DFT results

At the DFT (PBEsol) level, B2CuTi2 (space group P4/mbm) shows a bulk modulus of 208 GPa.

At the DFT (PBEsol) level, Cl6HfMn (space group R-3) shows a bulk modulus of 22 GPa.

At the DFT (PBEsol) level, AlPd5 (space group C2/m) shows a bulk modulus of 197 GPa.

According to MACE-MPA-0 (machine-learned potential), Mo3N4W (space group Pmm2) has a bulk modulus of 426 GPa.

At the PET-OMAD-S (machine-learned potential) level, Al2HfRu (space group F-43m) shows a bulk modulus of 152 GPa.

According to PET-OMAD-S (machine-learned potential), ScSi (space group Pnma) has a bulk modulus of 102 GPa.

According to SevenNet-l3i5 (machine-learned potential), C3HfNbTi (space group I4mm) has a bulk modulus of 261 GPa.

According to MACE-MPA-0 (machine-learned potential), Ge2O8SiSn (space group P-4) has a bulk modulus of 28 GPa.

At the DFT (PBEsol) level, AlBaNbO6Sr (space group F-43m) shows a bulk modulus of 177 GPa.

According to DFT (PBEsol), NaRhTe2 (space group P-3m1) has a bulk modulus of 47 GPa.

According to PET-OMat-S (machine-learned potential), Ge3Pt2Zr (space group Pm) (remark: doubtful: it relaxed to a cell whose proportions differ from the given one's by over 8%) has a bulk modulus of 105 GPa.

At the DFT (PBEsol) level, NbSi4Ti2Zr (space group Pm) shows a bulk modulus of 164 GPa.